DFT results

Within DFT (r2SCAN), an O atom (bonded to 2 In, 1 Ga and 1 Zn; 3.35 Å from the defect) at an O vacancy (charge 0; the missing O was bonded to 3 In and 1 Ga; nearest metals In at 1.5 Å, In at 2.1 Å, Ga at 2.5 Å, In at 2.8 Å and Ga at 3.5 Å) in non-crystalline InGaZnO4 (remark: such values missed their lab check; a learned potential made the glass) is found to have a ¹⁷O QCC (C_Q) of -2.12 MHz and an asymmetry parameter of the nuclear quadrupole interaction of 0.66.